Computed values

When a Nb_C center in 3C-SiC (1×10²⁰ cm⁻³ defects in the +1 charge state, Nb displaced from the lattice site on relaxation, without phonon–carrier scattering) is calculated with r2SCAN + T-matrix and Boltzmann transport (remark: this method missed its lab check on dopants that give free carriers; may not be converged in the phonon mesh), the lattice thermal conductivity at 300 K (with only the defect's mass change) is 214 W/(m K).